{"compound": "Cu2 Pd5 V1", "space_group": "No. 123", "method": "r²SCAN", "total magnetic moment per atom [μB per atom]": 0.00}
{"compound": "As1 Ge1 Hf1 Pt2 Sc1", "space_group": "No. 11", "method": "r²SCAN+D4", "total magnetic moment per atom [μB per atom]": 0.00}
{"compound": "Ge1 Mg1 O6 Te1", "space_group": "No. 150", "method": "r²SCAN+U+rVV10", "total magnetic moment per atom [μB per atom]": 0.00}
{"compound": "Al1 As1 O4 Sn1", "space_group": "No. 2", "method": "r²SCAN+rVV10", "total magnetic moment per atom [μB per atom]": 0.00}
{"compound": "Ca2RuO5", "space_group": "C2/c", "method": "r²SCAN", "remark": "the magnetic order is undecided", "total magnetic moment per atom [μB per atom]": 0.25}
{"compound": "Cu1 Ga1 O1", "space_group": "No. 139", "method": "r²SCAN", "total magnetic moment per atom [μB per atom]": 0.00}
{"compound": "In2 Sn1 Ti1", "space_group": "No. 123", "method": "r²SCAN", "remark": "the magnetic order is undecided", "total magnetic moment per atom [μB per atom]": 0.00}
{"compound": "Co1 Mn3 Sc2", "space_group": "No. 194", "method": "GGA-PBEsol", "total magnetic moment per atom [μB per atom]": 0.00}